Within r2SCAN+rVV10, a parallel bilayer of MgCl2 on GaS in AbbA AbC stacking (sites lettered from the bottom, anions in capitals, strained to a common lattice) (remark: not checked against measurements) is found to have an energy relative to AbbA BcA stacking of 51.15 meV per unit cell, an interlayer spacing between the facing atomic planes of 3.757 Å and an electrostatic potential step (vacuum above minus below) of 32.1 mV.
Within rev-vdW-DF2, a parallel bilayer of CdCl2 on GaSe midway between AbbA BcA and AbbA CaB stacking (sites lettered from the bottom, anions in capitals, strained to a common lattice) (remark: not checked against measurements; sensitive to the choice of valence shells) is found to have an energy relative to AbbA BcA stacking of 12.29 meV per unit cell and an interlayer spacing between the facing atomic planes of 3.232 Å.